Simulation summary

DFT (PBE) predicts that C15 Rh2Ca (under 2.5 GPa pressure) (remark: without LO-TO splitting) has a highest phonon wavenumber at q = 0 (without LO–TO splitting) of 263 cm^-1.
MACE-MPA-0 (machine-learned potential) predicts that LiNb2O5 [Cmcm] has a lowest zone-center optical phonon frequency (negative if imaginary) of -174.8 cm^-1.
r2SCAN+D3(BJ) predicts that Mo2SeTe3 [Pm] has a density of states within about 0.4 eV of the Fermi energy of 0.294 states/eV per atom.
DFT (PBE) predicts that MoRb2PAs [Immm, no. 71] (remark: doubtful: it includes the strain energy of another functional's geometry) has a formation energy per atom of 0.06 eV per atom.